First-principles data

[HSE06@PBE] SnSO3 (space group P21/m), at the lattice parameters of PbSO3: calculated smallest direct gap = 3.782 eV